r2SCAN+rVV10 run on Cs2Tm2US6 [C2/m] finished: sizes of spin moments without 4f moments (with spin-orbit coupling, U) = 1.80 μB
r²SCAN run on Ru6SnTi5 [Immm], 119Sn Mössbauer spectroscopy finished: isomer shift against CaSnO3 or SnO2 (Sn) = 1.24 mm/s, quadrupole splitting (Sn) = 0.20 mm/s, field gradient Vzz (Sn) = -2.26 ×10²¹ V/m², field gradient's asymmetry (Sn) = 0.67